Simulation summary

## amorphous InGaZnO4 quenched at 3 K/ps, Ga atom (neighbours O at 1.87, 1.89, 1.93 and 2.01 Å; H at 1.71 Å; nearest metal Zn at 2.75 Å; 1.71 Å from the defect) at an O vacancy holding one H (charge +1; as H on metal; the missing O was bonded to 1 In, 1 Ga and 2 Zn; nearest metals Zn at 1.7 Å, Zn at 1.8 Å, Ga at 2.1 Å, In at 3.0 Å and Zn at 3.2 Å)
HSE06 on r2SCAN geometries results
remark: such values missed their lab check; a learned potential made the glass; includes a lasting rearrangement of the glass
⁷¹Ga NMR quadrupolar coupling parameter C_Q: 18.0 MHz
electric field gradient asymmetry parameter: 0.29

## amorphous Ga2O3, Ga atom (bonded to 5 O; 3.85 Å from the defect) at an O vacancy holding one H (charge +1; as H on metal; the missing O was bonded to 3 Ga; nearest metals Ga at 1.7 Å, Ga at 1.9 Å, Ga at 2.1 Å, Ga at 3.3 Å and Ga at 3.4 Å)
LAK on r2SCAN geometries results
remark: such values missed their lab check; a learned potential made the glass
⁷¹Ga NMR quadrupolar coupling parameter C_Q: -26.0 MHz